monoclinic Sr(IO3)2·H2O in C2/c | r2SCAN meta-GGA (remark: has imaginary modes) | highest polar longitudinal frequency: 3606 cm-1
tetragonal CdHgS2 in I-42d | r2SCAN and r2SCAN+rVV10 | highest polar longitudinal frequency: 294 cm-1
trigonal Cd2SSe in P3m1 | r2SCAN and r2SCAN+rVV10 | highest polar longitudinal frequency: 293 cm-1
PdV2O6 in C2/c | r2SCAN meta-GGA | highest polar longitudinal frequency: 986 cm-1
monoclinic Ca5FeO6 in C2/m | r2SCAN+U and HSE06 | highest polar longitudinal frequency: 602 cm-1
hexagonal NaS7SiSm3 in P6_3 | r2SCAN meta-GGA | highest polar longitudinal frequency: 570 cm-1
triclinic C16H8Cl2N6NiO4 in P-1 | r2SCAN+rVV10 and HSE06 | highest polar longitudinal frequency: 3446 cm-1
Ca4YO(BO3)3 in Cm | r2SCAN meta-GGA | highest polar longitudinal frequency: 1364 cm-1
triclinic GeKLi3O4 in P-1 | r2SCAN meta-GGA | highest polar longitudinal frequency: 809 cm-1
orthorhombic AsNa in P2_12_12_1 | r2SCAN meta-GGA | highest polar longitudinal frequency: 230 cm-1
BaAuF6 in P-1 | r2SCAN and HSE06 | highest polar longitudinal frequency: 619 cm-1
rhombohedral AgF7Y2 in R-3m | r2SCAN meta-GGA | highest polar longitudinal frequency: 575 cm-1
monoclinic As3Cs6In in P2_1/m | r2SCAN and r2SCAN+rVV10 | highest polar longitudinal frequency: 224 cm-1
rhombohedral MgMnO6Ti2 in R3 | r2SCAN+U and HSE06 | highest polar longitudinal frequency: 791 cm-1
triclinic C14H14CoN2O8 in P-1 | r2SCAN+rVV10 and HSE06 | highest polar longitudinal frequency: 3410 cm-1
hexagonal Cl3La | r2SCAN and r2SCAN+rVV10 | highest polar longitudinal frequency: 255 cm-1
monoclinic Ag2F7Sn in C2/c | r2SCAN and HSE06 | highest polar longitudinal frequency: 582 cm-1
trigonal MgO5Zn4 in P3m1 | r2SCAN meta-GGA | highest polar longitudinal frequency: 648 cm-1
tetragonal Cu4S4Ti in I-42m | r2SCAN meta-GGA | highest polar longitudinal frequency: 455 cm-1
monoclinic Ca2O7P2 in C2/m | r2SCAN meta-GGA | highest polar longitudinal frequency: 1217 cm-1
hexagonal Ge3O9Sb2 in P6_3/m | r2SCAN and r2SCAN+rVV10 | highest polar longitudinal frequency: 928 cm-1
manganotapiolite (MnO6Ta2) | r2SCAN+U and HSE06 | highest polar longitudinal frequency: 876 cm-1
Tl2PbHfS4 in C2/c | r2SCAN and r2SCAN+rVV10 | highest polar longitudinal frequency: 325 cm-1
hexagonal Ca5O13V3 in P6_3/m | r2SCAN and HSE06 | highest polar longitudinal frequency: 938 cm-1
Y3GaS6 in Cmc21 | r2SCAN meta-GGA | highest polar longitudinal frequency: 386 cm-1
tetragonal B4CO4 in I-4 | r2SCAN meta-GGA | highest polar longitudinal frequency: 1320 cm-1
monoclinic CCl2N2Sr2 in C2/m | r2SCAN meta-GGA | highest polar longitudinal frequency: 2115 cm-1
orthorhombic CrMgO4 in Cmcm | r2SCAN meta-GGA | highest polar longitudinal frequency: 1053 cm-1
monoclinic BaO17Si5Y4 in P2_1/m | r2SCAN meta-GGA | highest polar longitudinal frequency: 1137 cm-1
trigonal F6GeNi in P-31c | r2SCAN+U and HSE06 | highest polar longitudinal frequency: 691 cm-1
triclinic AgBaO8W2 in P-1 | r2SCAN and HSE06 | highest polar longitudinal frequency: 944 cm-1
rhombohedral CaLaPS in R3m | r2SCAN and r2SCAN+rVV10 | highest polar longitudinal frequency: 324 cm-1